## monoclinic CdZn5S4Te2 [Cm]
PBEsol+D3(BJ) results
remark: doubtful: it includes the strain energy of another functional's geometry
ΔEf: -0.59 eV/atom

## tetragonal ZnBeO2 [I-42d]
HSE06 results
ΔEf: -2.18 eV/atom

## rhombohedral LaCaAsTe [R3m]
LDA results
ΔEf: -1.57 eV/atom

## rhombohedral NbY6S12 [R-3]
HSE06 results
ΔEf: -1.92 eV/atom

## AuRhSe2 [R-3m]
LDA results
ΔEf: -0.10 eV/atom

## tetragonal AlFeGe [P4/nmm]
MS-PBEl results
ΔEf: -0.24 eV/atom

## monoclinic NbHfSi4C6 [Cm]
r²SCAN results
ΔEf: -0.09 eV/atom

## MnCo2AgN [P4/mmm]
r2SCAN+rVV10 results
ΔEf: -0.11 eV/atom

## hexagonal AlTaTiC [P63mc]
r2SCAN+SOC results
ΔEf: -0.77 eV/atom

## trigonal ordered Cs1.5Na0.5WO4 [P-3m1]
WC results
remark: doubtful: it includes the strain energy of another functional's geometry
ΔEf: -2.21 eV/atom

## monoclinic Ca6SSe3Te2 [C2/m]
r²SCAN results
ΔEf: -2.18 eV/atom

## monoclinic ordered PbS0.6Te0.4 [C2/m]
SevenNet-l3i5 (machine-learned potential) results
ΔEf: -0.47 eV/atom

## orthorhombic ZnRuMg [Imma]
SCAN+rVV10 results
remark: doubtful: it includes the strain energy of another functional's geometry
ΔEf: -0.17 eV/atom

## trigonal In2Ag2MgLa [P-3m1]
r²SCAN results
ΔEf: -0.37 eV/atom

## antiperovskite Mn3AgN [Pm-3m]
HSE06 results
remark: not the ground state
ΔEf: -0.21 eV/atom

## hexagonal Nb2BAs [P63/mmc]
MS-PBEl results
ΔEf: -0.73 eV/atom

## rhombohedral BiCsSTe [R3m]
SevenNet-l3i5 (machine-learned potential) results
ΔEf: -0.71 eV/atom

## monoclinic Al2Cd4AsPN8 [Pm]
r²SCAN results
ΔEf: -0.40 eV/atom

## tetragonal ordered In0.5Al0.25Ga0.25Se [I-42m]
PBEsol results
ΔEf: -0.58 eV/atom

## Ba2Al3InO8 [P3]
r²SCAN results
ΔEf: -2.97 eV/atom

## Na2InRhCl6 [R3]
r2SCAN+D3(BJ) results
ΔEf: -1.43 eV/atom

## cubic Pd2P [Fm-3m]
r²SCAN results
ΔEf: -0.43 eV/atom

## trigonal Zn6SSe5 [P3m1]
r2SCAN+D3(BJ) results
ΔEf: -0.85 eV/atom

## trigonal ordered HgS0.5Se0.5 [P3m1]
vdW-DF2 results
ΔEf: -0.23 eV/atom

## Ba2Mg2TeSe3 [Pm]
PBEsol results
ΔEf: -1.46 eV/atom

## trigonal ZnCoPb2O2Se2 [P3m1]
r²SCAN results
remark: not the ground state
ΔEf: -0.90 eV/atom

## orthorhombic RhIrSr2N2 [Pmmm]
HSE06 results
ΔEf: -0.57 eV/atom

## tetragonal Ca2NaPO [P4/mmm]
WC results
ΔEf: -1.75 eV/atom

## InBiV2O8 [I-4m2]
PBEsol results
ΔEf: -2.00 eV/atom

## hexagonal AgLuO2 [P63/mmc]
r²SCAN results
ΔEf: -2.48 eV/atom

## monoclinic ordered Cs0.2K0.4Rb0.4F [C2/m]
rMS-RPBEl results
remark: doubtful: it includes the strain energy of another functional's geometry
ΔEf: -2.50 eV/atom

## Nb4AsP3 [Pmm2]
HSE06 results
ΔEf: -1.10 eV/atom